1. ScZr6Zn (Amm2): r²SCAN average Sc Bader charge 1.28 e, average Zr Bader charge -0.01 e, average Zn Bader charge -1.23 e
2. Y4GaSe2S (P2/m): r²SCAN average Y Bader charge 1.71 e, average Ga Bader charge -2.13 e, average Se Bader charge -1.54 e, average S Bader charge -1.64 e